Computed values

Task: estimate the DFT-PBEsol result for B2 RuTi in Pm$\bar{3}$m.
Answer: DOS near E$_F$ (about ±0.2 eV) 0.263 states/eV per atom and Fermi-surface average of v$_F$ 6.845 10⁵ m/s

Q: What does DFT-HSE06 give for the (11-20) surface of HfCuZn in P-6m2 (8.6 Å film)?
A: The DOS near E$_F$ (about ±0.2 eV) is 0.748 states/eV per atom.

Q: What does DFT-HSE06 give for the (11$\bar{2}$0) face of Pt$_2$NiAg intermetallic in R$\bar{3}$m (t$_{film}$ = 5.5 Å)?
A: The DOS near E$_F$ (about ±0.2 eV) is 0.217 states/eV per atom, the spin polarization around the Fermi energy is -21.54 % and the largest on-site spin moment is 1.476 μ_B.

Task: estimate the DFT-HSE06 result for the (110) face of CrPt$_5$ intermetallic in P4/mmm (t$_{film}$ = 3.8 Å).
Answer: DOS near E$_F$ (about ±0.2 eV) 0.453 states/eV per atom, spin polarization around the Fermi energy 24.06 % and largest on-site spin moment 3.266 μ_B

Q: What does HISS give for the (10$\bar{1}$0) face of calcium manganese gallium germanide (Ca$_3$MnGa$_3$Ge$_2$) in P$\bar{6}$2m (t$_{film}$ = 18.1 Å)?
A: The DOS near E$_F$ (about ±0.2 eV) is 0.257 states/eV per atom, the spin polarization around the Fermi energy is -27.80 % and the largest on-site spin moment is 4.480 μ_B.

Q: What does DFT-r2SCAN give for a (100) thin film of scandium hafnium nitride (Sc$_5$HfN$_4$) (approximately 13 Å thick, indexed in the ordered unit cell, with Bi on the outermost Sc sites)?
A: The DOS near E$_F$ (about ±0.2 eV) is 0.207 states/eV per atom.

Q: What does HISS give for a (010) film of AlCu (about 8 Å thick (on the ordered crystal's own axes), with Ti for the outermost Al)?
A: The DOS near E$_F$ (about ±0.2 eV) is 0.358 states/eV per atom.

Q: What does DFT-r2SCAN give for the (100) surface of Pd6CuZn2 in Fmmm (4.0 Å film)?
A: The DOS near E$_F$ (about ±0.2 eV) is 0.698 states/eV per atom.

Q: What does DFT-HSE06 give for the (101) face of La$_2$Au$_2$Al intermetallic in P4/mbm (t$_{film}$ = 10.8 Å)?
A: The DOS near E$_F$ (about ±0.2 eV) is 0.521 states/eV per atom.

Task: estimate the DFT (LDA) result for the (100) face of Ge$_2$OSc$_4$ in I4/mmm (t$_{film}$ = 6.2 Å).
Answer: DOS near E$_F$ (about ±0.2 eV) 1.213 states/eV per atom

Task: estimate the DFT-HSE06 result for a (0001) thin film of CaAu$_3$Zn$_3$ intermetallic (approximately 10 Å thick, indexed in the ordered unit cell, with La on the outermost Ca sites) (remark: doubtful).
Answer: DOS near E$_F$ (about ±0.2 eV) 0.251 states/eV per atom

Task: estimate the DFT (LDA) result for the (110) face of scandium palladium germanide (Sc$_2$Pd$_2$Ge$_3$) in Cmcm (t$_{film}$ = 7.8 Å).
Answer: DOS near E$_F$ (about ±0.2 eV) 0.621 states/eV per atom

Task: estimate the vdW-DF3-opt2 result for a sheet of Hf2SeTe3 in Pm (3 layers).
Answer: DOS near E$_F$ (about ±0.2 eV) 0.183 states/eV per atom

Task: estimate the r2SCAN+SOC result for the (100) face of Ca$_2$Pt$_2$In intermetallic in C2/c (t$_{film}$ = 4.8 Å).
Answer: DOS near E$_F$ (about ±0.2 eV) 0.534 states/eV per atom

Q: What does DFT-r2SCAN give for calcium lanthanum palladium arsenide (CaLaPd$_2$As$_2$) in P$\bar{3}$m1?
A: The DOS near E$_F$ (about ±0.2 eV) is 0.255 states/eV per atom.

Task: estimate the DFT-r2SCAN result for Al$_2$Ga$_2$N$_3$P in R3m.
Answer: DOS near E$_F$ (about ±0.2 eV) 0.076 states/eV per atom

Q: What does DFT-r2SCAN give for the (11$\bar{2}$0) face of Pt$_3$Cu$_4$ intermetallic in R3m (t$_{film}$ = 6.7 Å)?
A: The DOS near E$_F$ (about ±0.2 eV) is 0.721 states/eV per atom.

Q: What does r2SCAN+D3(BJ) give for the (110) face of Sc$_4$PdIn$_3$ intermetallic in P4/mmm (t$_{film}$ = 4.6 Å)?
A: The DOS near E$_F$ (about ±0.2 eV) is 0.955 states/eV per atom.

Q: What does DFT-HSE06 give for a (110) film of YScIrZn (about 10 Å thick)?
A: The DOS near E$_F$ (about ±0.2 eV) is 0.600 states/eV per atom.

Q: What does DFT-PBEsol give for the (100) face of Ta$_3$Pd intermetallic in Cmmm (t$_{film}$ = 8.6 Å)?
A: The DOS near E$_F$ (about ±0.2 eV) is 1.039 states/eV per atom.

Task: estimate the HISS result for the (10-10) surface of Ca2Au6Sb in P-3m1 (5.5 Å film) (remark: doubtful).
Answer: DOS near E$_F$ (about ±0.2 eV) 0.349 states/eV per atom

Q: What does DFT-r2SCAN give for the (100) surface of ZrCoSi in Pnma (12.8 Å film)?
A: The DOS near E$_F$ (about ±0.2 eV) is 0.682 states/eV per atom.

Q: What does DFT-HSE06 give for PtPd$_4$Cu$_4$ intermetallic in I4/mmm?
A: The DOS near E$_F$ (about ±0.2 eV) is 0.337 states/eV per atom.

Task: estimate the AM05 result for the (100) surface of ScZrS in P4/nmm (9.0 Å film).
Answer: DOS near E$_F$ (about ±0.2 eV) 0.930 states/eV per atom

Task: estimate the DFT-PBEsol result for Mg$_2$PdBi intermetallic in P4/mmm.
Answer: DOS near E$_F$ (about ±0.2 eV) 0.395 states/eV per atom

Q: What does DFT-PBEsol give for the (001) face of Au$_3$Ag$_2$In$_2$ intermetallic in P$\bar{1}$ (t$_{film}$ = 13.2 Å) (remark: doubtful)?
A: The DOS near E$_F$ (about ±0.2 eV) is 0.312 states/eV per atom.

Q: What does vdW-DF3-opt1 give for the (110) face of V$_2$NiCu intermetallic in P4/mmm (t$_{film}$ = 8.8 Å)?
A: The DOS near E$_F$ (about ±0.2 eV) is 1.141 states/eV per atom.

Q: What does WC give for the (100) face of W$_2$Al$_5$ intermetallic in P4/mbm (t$_{film}$ = 18.2 Å)?
A: The DOS near E$_F$ (about ±0.2 eV) is 0.495 states/eV per atom.

Task: estimate the MVS result for calcium yttrium sulfide (CaYS$_2$) in P4/mmm.
Answer: DOS near E$_F$ (about ±0.2 eV) 0.271 states/eV per atom and Fermi-surface average of v$_F$ 8.309 10⁵ m/s

Q: What does DFT (LDA) give for the (0001) surface of NiSn3 in P63/m (7.9 Å film) (remark: doubtful)?
A: The DOS near E$_F$ (about ±0.2 eV) is 0.554 states/eV per atom.

Task: estimate the DFT-PBEsol result for the (10$\bar{1}$0) face of Nb$_2$Mn$_3$Al intermetallic in P6$_3$/mmc (t$_{film}$ = 8.3 Å).
Answer: DOS near E$_F$ (about ±0.2 eV) 1.291 states/eV per atom, spin polarization around the Fermi energy 7.30 % and largest on-site spin moment 3.077 μ_B

Q: What does DFT-PBEsol give for a (100) thin film of CoCu$_2$Al$_4$ intermetallic (approximately 12 Å thick, indexed in the ordered unit cell, with In on the outermost Al sites)?
A: The DOS near E$_F$ (about ±0.2 eV) is 0.536 states/eV per atom.